DFT results

compound & space group & functional & result \\
\hline
Eu$_4$OCl$_6$ & P6$_3$mc & r²SCAN+rVV10 & Bader partial charge averaged over Eu sites 1.57 e; Bader partial charge averaged over O sites -1.41 e; Bader partial charge averaged over Cl sites -0.81 e \\
SrLa$_6$Te$_8$ & Fm$\bar{3}$m & r²SCAN+rVV10 & Bader partial charge averaged over Sr sites 1.43 e; Bader partial charge averaged over La sites 1.58 e; Bader partial charge averaged over Te sites -1.37 e \\
C$_{15}$H$_{10}$O$_6$Zn & P2/c & r²SCAN+rVV10 & Bader partial charge averaged over Zn sites 1.43 e; Bader partial charge averaged over H sites 0.20 e; Bader partial charge averaged over C sites 0.27 e; Bader partial charge averaged over O sites -1.25 e \\
Ti12IrIn3 & P4/mmm & r²SCAN & Bader partial charge averaged over Ti sites 0.66 e; Bader partial charge averaged over Ir sites -2.93 e; Bader partial charge averaged over In sites -1.66 e \\
ScAu$_4$ZnAl$_2$ & R$\bar{3}$m & r²SCAN & Bader partial charge averaged over Sc sites 1.65 e; Bader partial charge averaged over Au sites -1.41 e; Bader partial charge averaged over Zn sites 0.63 e; Bader partial charge averaged over Al sites 1.68 e \\
C6H18N4O4 & P21/c & r²SCAN+rVV10 & Bader partial charge averaged over C sites 0.84 e; Bader partial charge averaged over H sites 0.30 e; Bader partial charge averaged over O sites -1.24 e; Bader partial charge averaged over N sites -1.35 e \\
Sc$_7$Zr$_5$ & Cm & r²SCAN & Bader partial charge averaged over Sc sites 0.86 e; Bader partial charge averaged over Zr sites -1.15 e \\
IrPdIn$_2$ & P4/mmm & r²SCAN & Bader partial charge averaged over Ir sites -1.00 e; Bader partial charge averaged over Pd sites -0.56 e; Bader partial charge averaged over In sites 0.78 e \\
Sc$_2$ZnAl$_9$ & P4/mmm & r²SCAN & Bader partial charge averaged over Sc sites 1.27 e; Bader partial charge averaged over Zn sites -0.49 e; Bader partial charge averaged over Al sites -0.23 e \\
Ti$_2$Nb$_3$Pd & P$\bar{1}$ & r²SCAN & Bader partial charge averaged over Ti sites 0.83 e; Bader partial charge averaged over Nb sites -0.06 e; Bader partial charge averaged over Pd sites -1.50 e \\
C8H7CoN3OS2 & P-1 & r²SCAN+rVV10 & Bader partial charge averaged over Co sites 1.33 e; Bader partial charge averaged over C sites 0.25 e; Bader partial charge averaged over O sites -0.72 e; Bader partial charge averaged over N sites -1.21 e; Bader partial charge averaged over H sites 0.09 e; Bader partial charge averaged over S sites 0.17 e \\
A15 vanadium-gallium & - & r²SCAN & Bader partial charge averaged over V sites 0.40 e; Bader partial charge averaged over Ga sites -1.20 e \\